Crystal	Space group	Case	Theory	Remark	Result
trigonal Hf2Zr4Fe9Co3	P-3m1	-	r2SCAN	-	largest local moment 2.57 Bohr magnetons; saturation magnetization 0.93 T; absolute spin polarisation at the Fermi level 11 %; min(E_non-FM) − EFM 67 meV per magnetic atom
trigonal Sr2Bi2Se5	P-3m1	-	r²SCAN+rVV10	-	atomic volume 29.7 Å3/atom
rhombohedral Ti13Ir8Sn3O3	R-3m	-	r2SCAN	-	atomic volume 15.1 Å3/atom
Hf3NbSi4As4	C2/m	-	r2SCAN	-	K0 139 GPa
rhombohedral CaY2C	R-3m	-	r2SCAN	-	ΔHf -0.22 eV atom⁻¹
monoclinic Cu2TiO3	C2/m	-	r2SCAN	-	K0 102 GPa
triclinic SrLa5ZnW2O13Cl5	P-1	-	HSE06	-	computed energy gap 4.36 eV
(101)-oriented orthorhombic Li2SrBr4 surface	Imma	-	r2SCAN	-	E_surf 0.15 J/m2
tetragonal Na2Ba3HgPo2Te2	P4/nmm	-	HSE06	-	computed energy gap 1.55 eV
orthorhombic Mg3In2Si3O12	Pnma	-	HSE06	-	computed energy gap 5.47 eV
monoclinic Tc6CoIr3	P2_1/m	-	r2SCAN	-	atomic volume 13.8 Å3/atom
(001)-oriented orthorhombic LaVC2 surface	Pnma	-	r2SCAN	-	E_surf 1.07 J/m2
monoclinic Ba6AgS5	C2/m	-	r²SCAN+rVV10	-	density 4.54 g/cm³; decomposition energy (negative if stable) 81 meV/atom; cohesive energy Ec 4.66 eV atom⁻¹; density of states at the Fermi energy 0.61 per eV per atom
orthorhombic LiZn2GaO4	Pmn2_1	-	derived from HSE06, and from the study of self-trapping (r²SCAN, with the carrier's self-interaction removed), with any spin-orbit correction	-	computed band gap (including any spin-orbit correction) minus the self-trapped hole level depth 2.89 eV
2H-molybdenum ditelluride	P6_3/mmc	temperature: 300, doping: 20	r²SCAN's bands with HSE06's correction to the gap (with spin-orbit coupling)	-	computed Eg with SOC (negative values indicate band overlap) 1.17 eV
(110)-oriented cubic Ta2Co3Rh3 surface	Im-3m	-	r2SCAN	-	E_surf 2.64 J/m2
orthorhombic LaPrSn6	Amm2	-	r2SCAN	4f moments left out	magnetic moment per atom 0.00 μB per atom
(010)-oriented orthorhombic ZrNiH3 surface	Cmcm	no spin	r2SCAN	-	work function φ 3.10 eV
hexagonal Nb3SeS3	P6_3/m	-	r²SCAN+rVV10	-	ΔHf -1.21 eV atom⁻¹
triclinic Sr2CuO2(O2)	P-1	-	r²SCAN+U+rVV10	-	computed energy gap 1.84 eV
cubic Tl2Ba2Te3	I2_13	-	HSE06	-	computed energy gap 1.89 eV
tetragonal Mn5RhIr4Pd	I4mm	-	r2SCAN	-	largest local moment 3.81 Bohr magnetons; saturation magnetization 0.00 T; absolute spin polarisation at the Fermi level 0.00 %; min(E_non-FM) − EFM -194 meV per magnetic atom
Cs2AsSe2	P21/c	-	r²SCAN+rVV10	-	density 4.10 g/cm³; decomposition energy (negative if stable) 16 meV/atom; cohesive energy Ec 3.03 eV atom⁻¹
tetragonal Lu3NiRh2	P4/mmm	-	r2SCAN	-	magnetic moment per atom 0.00 μB per atom
tetragonal K2AgSbO4	P4/mmm	-	r2SCAN	-	magnetic moment per atom 0.00 μB per atom
Bi24Cu7MnO48	C2	-	r²SCAN+U	-	computed energy gap 0.68 eV
tetragonal AgMgBeAlTe4	I-4	-	HSE06	-	computed energy gap 2.71 eV
cubic MgIr2S4	Fd-3m	-	HSE06	-	computed energy gap 2.27 eV
orthorhombic Mn2Si	Cmcm	-	r2SCAN	-	K0 132 GPa
Nb2O5	Pmmn	-	r2SCAN	-	area-averaged γ of the equilibrium crystal shape (ECS) 0.76 J/m2; fractional area of the dominant set of symmetry-equivalent faces on the Wulff polyhedron 27 %; ECS flatness 1.05; equilibrium crystal shape (ECS) elongation 1.18; particle sphericity from the Wulff construction 0.91; formation energy ΔEf for a 5 nm crystallite -2.792 eV atom⁻¹
(102)-oriented tetragonal ordered Hg0.25Zn0.75Te surface	I-42m	-	the study of adsorption in HSE06+D4 (starting from r²SCAN+rVV10's structures)	-	HSE06-D4 Ead of O 1.90 eV; HSE06-D4 Ead of S 0.48 eV; HSE06+D4 adsorption energy difference (O minus S) 1.42 eV
(101)-oriented beta-pentalithium aluminate surface	-	-	r2SCAN	-	E_surf 0.85 J/m2